reaction of MoO2Cl2 with Si2Cl6 to form MoO2(SiCl3)Cl and SiCl4 in the gas phase; ωB97M-V//ωB97X-D3(BJ); κ_Eckart (highest TS, 100 °C) 1; κ_Eckart (highest TS, 200 °C) 1; κ_Eckart (highest TS, 300 °C) 1; κ_Eckart (highest TS, 400 °C) 1
CoH(PF2)(PF3)2 on Al/Co-terminated CoAl(110); r²SCAN+rVV10//rev-vdW-DF2 (remark: the same calculation in rev-vdW-DF2 missed its lab check; the program warned about an electronic state; some starts fell apart, so it may be short-lived; the slab's lower magnetic state isn't used); formation energy (reference phases: Co(s), HF(g), PH3(g), H2(g)) -8.83 eV
amorphous SiO2 bearing 4.1 OH groups per square nanometer, C atom (in C8H20HfO4; bonded to 3 H and C; C-C 1.52 Å; one of 3 alike) of reacted Hf(OEt)4 (split into C6H15HfO3 (on O) and C2H5O (on Si)), adsorbate coverage of 0.34 per nm²; r²SCAN ΔSCF on r²SCAN+rVV10 geometries (remark: not checked against measurements; one small patch, and a learned potential made the glass; the surface is metastable, as it has a lower form; other products may be lower); core-level C 1s binding-energy shift (relative to C bonded to 3 H and C in gaseous Hf(OEt)4) -0.67 eV; initial-state part of the C 1s shift (relative to C bonded to 3 H and C in gaseous Hf(OEt)4) 0.06 eV; final-state (screening) part of the C 1s shift (relative to C bonded to 3 H and C in gaseous Hf(OEt)4) -0.73 eV
Mo at the Σ9 (221)[1-10] symmetric tilt grain boundary in fcc Cu, substituting for Cu 1.6 Å from the boundary plane, one solute atom per 0.77 nm²; DFT-r2SCAN (remark: this method missed its lab check); solute segregation energy, referenced to a substitutional site in bulk Cu (negative values favour segregation) -0.15 eV
SiCl3OH adsorbed on Ru/Si-terminated CsCl-type RuSi(110); detailed balance with unit sticking on r²SCAN+rVV10//rev-vdW-DF2 (remark: the same calculation in rev-vdW-DF2 missed its lab check on binding energies); lg(k_des/s⁻¹) at T = 200 °C 10.1; lg(k_des/s⁻¹) at T = 300 °C 11.2; lg(k_des/s⁻¹) at T = 400 °C 12.0
Si(001)-(2×1):H, reaction GeCl4(g) + H* → GeCl3* + HCl(g) (exchange with a surface group; the two bonds swap partners) at a surface Si atom, periodic surface cell, 2.36 nm²; r²SCAN+rVV10; interatomic distance of the newly created Ge-Si bond in the reaction product 2.39 angstrom
Rh self-diffusion along the coincidence interface of Rh(111) with bcc Ta(110), near-coincidence match 6:5, rotated through 19.5°, Ta layer strained in plane by -0.4% and -2.4%; RPBE (remark: the same calculation in r2SCAN missed its lab check; an idealized interface; metastable, as the host can rebuild around the defect; the defect probably lies lower away from the interface); E^f_SIA (Rh) 3.50 eV
In-Ga-Zn oxide (amorphous, 5:1:6 metal atomic ratio), O atom (neighbours Ga at 1.87 Å (which has 4 O), Zn at 2.01 Å (4 O), In at 2.09 Å (5 O); 2.37 Å from the defect) at an O vacancy (charge +2; the missing O was bonded to 2 In and 1 Zn; nearest metals Zn at 2.1 Å, In at 2.4 Å, In at 2.4 Å, Zn at 3.0 Å and In at 3.3 Å); LAK on r²SCAN geometries (remark: such values missed their lab check; a learned potential made the glass; includes a lasting rearrangement of the glass); NQCC C_Q for ¹⁷O 2.28 MHz; ηQ 0.74